Task: estimate the r2SCAN result for NbRuSi2 (space group Immm, #71).
Answer: volume 14.3 Å³/atom

Q: What does r2SCAN give for Sc10Zr5Ru10Ag9Al (space group I4, #79)?
A: The net moment is 0.00 μB/atom.

Task: estimate the r2SCAN result for the (021) surface of Zr3As (space group Cmcm).
Answer: work function 3.67 eV

Q: What does r2SCAN give for the (105) surface plane of Ru2PtGa4 (space group I4/mmm, #139)?
A: The surface energy is 1.51 J/m2.